Formula	Case	Method	Remark	Result
decomposition of SiH3I* to SiH2I* and H* on the Sc/Si-terminated (010) surface of ScSi indexed with c < a < b	-	harmonic transition-state theory on r2SCAN+rVV10//rev-vdW-DF2	the same calculation in rev-vdW-DF2 missed its lab check on barriers; a bond is so stretched that an adsorbate may be little more than its pieces; the path may rise further; the barrier may be far too high, as the path may not begin at the reactant's lowest pose; it probably has a faster way to split; only an estimate, as no saddle converged	common logarithm of the rate constant of the back reaction in s⁻¹ per site, at 300 °C and unit coverages -4.0
H2* → 2 H* on CH3-precovered Ru(0001) (6.9 CH3/nm²)	surface cell area 1.02 nm²	harmonic transition-state theory on RPBE//rev-vdW-DF2	-	common logarithm of the rate constant of the back reaction in s⁻¹ per site, at 300 °C and unit coverages 10.9; log₁₀ of the reaction probability per gas-surface collision at 300 °C, without blocking by the layer -1.0
reaction Hf(CH3O)(MeCp)2(NH)* + H* → Hf(MeCp)2(NH)* + CH3OH* on Hf/N-terminated HfN(100)	-	harmonic transition-state theory on RPBE//rev-vdW-DF2	an adsorbate's ring lies on the surface, and has nearly left its metal; a much lower path may exist; only an estimate, as no saddle converged	common logarithm of the rate constant of the back reaction in s⁻¹ per site, at 300 °C and unit coverages 6.0
dissociation of adsorbed SiI3CH3 into SiI2CH3* and I* on Si-terminated Mo5Si3(110)	-	harmonic transition-state theory on RPBE//rev-vdW-DF2	DFT didn't follow the whole path	common logarithm of the rate constant of the back reaction in s⁻¹ per site, at 300 °C and unit coverages -0.9; common logarithm of the reaction probability per molecule striking the surface from the gas at 300 °C -10.7
reaction Ti(cyclo[CCHCHCHCH])(Cp)* → Ti(Cp)* + cyclo[CCHCHCHCH]* on Si/Ti-terminated C54-TiSi2(131) (axes a < b < c)	-	harmonic transition-state theory on r2SCAN+rVV10//rev-vdW-DF2	the same calculation in rev-vdW-DF2 missed its lab check on barriers; the saddle has no imaginary mode on a rigid slab	common logarithm of the rate constant of the back reaction in s⁻¹ per site, at 300 °C and unit coverages 6.4
reaction Al(CH3CH(CH2)CH3)2(Me-amd)* → Al(CH3CH(CH2)CH3)2* + Me-amd* on Al/Cu-terminated η2-CuAl(001) (axes b < c < a)	Me-amd: N,N'-dimethylacetamidinate	harmonic transition-state theory on RPBE//rev-vdW-DF2	no saddle, as the path falls straight to the products	common logarithm of the rate constant of the back reaction in s⁻¹ per site, at 300 °C and unit coverages 5.8; common logarithm of the reaction probability per molecule striking the surface from the gas at 300 °C -10.8
Rh(cod)(Cp)* + O* → Rh(cyclo-CH2CH2CHCHCH2CHCHCH)(Cp)* + OH* step on Rh(100)	cod: 1,5-cyclooctadiene	harmonic transition-state theory on RPBE//rev-vdW-DF2	an adsorbate's ring lies on the surface, and has nearly left its metal; a lower path, on which other bonds change too, may exist	common logarithm of the rate constant of the back reaction in s⁻¹ per site, at 300 °C and unit coverages -5.1
ligand dissociation over Al-terminated Ni2Al3(10-11) (*Ni(CH3N(CH2)CH2CH2N(CH3)CH3) → *Ni + *CH3N(CH2)CH2CH2N(CH3)CH3)	-	harmonic transition-state theory on RPBE//rev-vdW-DF2	the surface itself rearranges; a lower minimum than the products' lies just after the saddle	common logarithm of the rate constant of the back reaction in s⁻¹ per site, at 300 °C and unit coverages 3.5
dissociation SiH2I2* → SiHI2* + H* on the Ni-terminated δ-Ni2Si(100) surface (axis setting b < a < c) precovered with 22.9 Ni atoms per nm²	surface cell area 1.05 nm²	harmonic transition-state theory on RPBE//rev-vdW-DF2	an adsorbed state may be short-lived; the saddle is mainly another motion than the bond's breaking; further bonds break past the saddle	common logarithm of the rate constant of the back reaction in s⁻¹ per site, at 300 °C and unit coverages -3.8
NH3* + I* → NH2* + HI* over Mo(321) at an I precoverage of 6.3 per nm²	surface cell area 1.11 nm²	harmonic transition-state theory on RPBE//rev-vdW-DF2	an adsorbed state may be short-lived	common logarithm of the rate constant of the back reaction in s⁻¹ per site, at 300 °C and unit coverages 8.0
reaction Al(CH3)3* → Al(CH3)2* + CH3* on Al/Ir-terminated IrAl(110) precovered with 2.9 PF3 per nm²	surface cell area 1.02 nm²	harmonic transition-state theory on rev-vdW-DF2	this method missed its lab check on clean surfaces' barriers; a bond is so stretched that an adsorbate may be little more than its pieces; no saddle, as the path falls straight to the products	common logarithm of the rate constant of the back reaction in s⁻¹ per site, at 300 °C and unit coverages 6.1
dissociation of adsorbed CoCl2 into adsorbed CoCl and Cl on Co/Si-terminated CoSi(100) with 15.4 preadsorbed H atoms per nm²	surface cell area 1.17 nm²	harmonic transition-state theory on RPBE//rev-vdW-DF2	the program warned about an electronic state; the barrier may be too high, as the path starts above the reactants' lowest state	common logarithm of the rate constant of the back reaction in s⁻¹ per site, at 300 °C and unit coverages 8.2
bond scission in Mo(NH3)Br* to give MoBr* and NH3* on a β-Mo2N(001) slab terminated by Mo and N atoms	-	harmonic transition-state theory on rev-vdW-DF2	this method missed its lab check on barriers; the program warned about an electronic state	common logarithm of the rate constant of the back reaction in s⁻¹ per site, at 300 °C and unit coverages 7.1
reaction Co(tmeda)Cl2* + Si* → Co(tmeda)Cl* + SiCl* on Si-terminated CoSi2(111)	tmeda: tetramethylethylenediamine	harmonic transition-state theory on r2SCAN+rVV10//rev-vdW-DF2	the same calculation in rev-vdW-DF2 missed its lab check on barriers; the barrier may be too low, as DFT didn't follow the whole path	common logarithm of the rate constant of the back reaction in s⁻¹ per site, at 300 °C and unit coverages 3.6
decomposition of *Ir(CH2CCH2)(CO)3 to *Ir(CO)3 and *CH2CCH2 on CH3C-modified Ir(111) (CH3C coverage 6.2 nm⁻²)	surface cell area 1.61 nm²	harmonic transition-state theory on RPBE//rev-vdW-DF2	-	common logarithm of the rate constant of the back reaction in s⁻¹ per site, at 300 °C and unit coverages 3.5
reaction AlH(CH3)2* → Al(CH3)2* + H* on Al-terminated Al3Ta(110) precovered with 3.6 N(CH3)2 per nm²	surface cell area 1.4 nm²	harmonic transition-state theory on optB88-vdW//rev-vdW-DF2	the same calculation in rev-vdW-DF2 missed its lab check on clean surfaces' barriers; the layer rearranges into a higher form than its reference, and a lower one may exist	common logarithm of the rate constant of the back reaction in s⁻¹ per site, at 300 °C and unit coverages 6.8
the reaction SiH4* → SiH3* + H* on Ni/Si-terminated NiSi(111) precovered with 1.9 dmap per nm²	1.54 nm² cell, dmap: 1-dimethylamino-2-propoxide	harmonic transition-state theory on r2SCAN+rVV10//rev-vdW-DF2	the same calculation in rev-vdW-DF2 missed its lab check on clean surfaces' barriers; the layer rearranges into a lower form than its reference; the layer has a lower arrangement that the search missed	common logarithm of the rate constant of the back reaction in s⁻¹ per site, at 300 °C and unit coverages -2.7
the reaction AlH2(acac)* → AlH(acac)* + H* on Co(0001)	acac: acetylacetonate	harmonic transition-state theory on rev-vdW-DF2	this method missed its lab check on barriers	common logarithm of the rate constant of the back reaction in s⁻¹ per site, at 300 °C and unit coverages 4.2; common logarithm of the reaction probability per molecule striking the surface from the gas at 300 °C 0.0
reaction Si3H8* → SiH3SiH2* + SiH3* on Si-terminated PtSi(011) (axes b < a < c) precovered with 15.8 Si per nm²	surface cell area 1.58 nm²	harmonic transition-state theory on RPBE//rev-vdW-DF2	the surface itself rearranges; the layer rearranges into a lower form than its reference; the search may have missed a lower arrangement of the layer	common logarithm of the rate constant of the back reaction in s⁻¹ per site, at 300 °C and unit coverages -8.8
H2O(a) → OH(a) + H(a) on Si-terminated t-WSi2(112) predosed to a coverage of 14.5 O atoms/nm²	surface cell area 1.24 nm²	harmonic transition-state theory on optB88-vdW//rev-vdW-DF2	the same calculation in rev-vdW-DF2 missed its lab check on clean surfaces' barriers; the surface itself rearranges; the layer rearranges into a lower form than its reference; the layer rearranges into a higher form than its reference, and a lower one may exist; the layer has a lower arrangement that the search missed; may include a further rebuilding of the surface; only an estimate, as no saddle converged	common logarithm of the rate constant of the back reaction in s⁻¹ per site, at 300 °C and unit coverages -9.7
SiH3Cl* → SiH2Cl* + H* on Si-terminated NbSi2(10-12) with 13.7 Si/nm² preadsorbed	surface cell area 1.53 nm²	harmonic transition-state theory on optB88-vdW//rev-vdW-DF2	the same calculation in rev-vdW-DF2 missed its lab check on clean surfaces' barriers; the surface itself rearranges; the layer has a lower arrangement that the search missed	common logarithm of the rate constant of the back reaction in s⁻¹ per site, at 300 °C and unit coverages -1.2
SiH2I2(ads) → SiH2I(ads) + I(ads) on clean Si-terminated ZrSi2(021), axes c < a < b	-	harmonic transition-state theory on RPBE//rev-vdW-DF2	a pose with a barely broken bond is lower	common logarithm of the rate constant of the back reaction in s⁻¹ per site, at 300 °C and unit coverages -1.8
the reaction W(C6H6)2* → W(C6H6)* + C6H6* on W(110)	-	harmonic transition-state theory on optB88-vdW//rev-vdW-DF2	the same calculation in rev-vdW-DF2 missed its lab check on barriers; an adsorbate's ring lies on the surface, and has nearly left its metal; the path may rise further; only an estimate, as no saddle converged	common logarithm of the rate constant of the back reaction in s⁻¹ per site, at 300 °C and unit coverages -31.6
reaction CH4* → CH3* + H* on Si-terminated tetragonal MoSi2(112) precovered with 6.5 CH3 per nm²	surface cell area 1.24 nm²	harmonic transition-state theory on rev-vdW-DF2	this method missed its lab check on clean surfaces' barriers; the surface itself rearranges; the layer rearranges into a higher form than its reference, and a lower one may exist; an adsorbed state may be short-lived; the layer has a lower arrangement that the search missed; may include a further rebuilding of the surface	common logarithm of the rate constant of the back reaction in s⁻¹ per site, at 300 °C and unit coverages 1.6